Simulation summary

Formula	Symmetry	Case	Theory	Remark	Axial ⁹¹Zr hyperfine coupling b (A∥ = a + 2b) [MHz]
monoclinic zirconium(IV) oxide	P2_1/c	complex formed by a fluorine interstitial defect and zirconium-site niobium (F_i–Nb_Zr), charge -2, spin 1, about C1 symmetry, nucleus: Zr with 7 O at 2.08 to 2.25 Å, 3.51 Å from the atom with the most spin	HSE06	hardly checked against measurements for such a metal; the isotropic part lacks core polarization	-0.29
ordered Hf0.5Zr0.5O2	Pc	complex formed by zirconium-site yttrium and hafnium-site titanium (YZr–TiHf), polar orthorhombic phase, Hf and Zr in alternate (001) planes, charge 0, spin 1/2, about C1 symmetry, nucleus: Zr with 7 O at 1.98 to 2.29 Å, 3.15 Å from the atom with the most spin	DD-PBE0 on HSE06 geometries	hardly checked against measurements for such a metal; a lower, rearranged state exists; the isotropic part lacks core polarization	-0.27